Sc2SnTe (#166) by r2SCAN+rVV10 => magnetic moment 0.00 μ_B/atom